DFT results

1. ordered Pb2SnS1.5Se1.5 (Cm, no. 8), -0.5% biaxial strain in the (100) plane: r2SCAN atomic volume 27.7 Å^3/atom
2. Fe2Mn (Immm, no. 71): r2SCAN (remark: not the ground state; doubtful) atomic volume 13.0 Å^3/atom
3. AsB2Sb (R3m, no. 160): r2SCAN atomic volume 15.9 Å^3/atom
4. HfS3Zn (R-3, no. 148), at 6 GPa: PET-OMat-S (machine-learned potential) atomic volume 18.9 Å^3/atom
5. Al3CoCuPt (Cmmm, no. 65): PBEsol atomic volume 12.8 Å^3/atom
6. CdHfPd2 (Fm-3m): BLYP atomic volume 18.6 Å^3/atom
7. As5B2In4Sb (P3m1, no. 156): LDA atomic volume 23.3 Å^3/atom
8. N (R-3c, no. 167): optPBE-vdW (remark: doubtful: the pseudopotential, basis or grid may have caused an error) atomic volume 20.2 Å^3/atom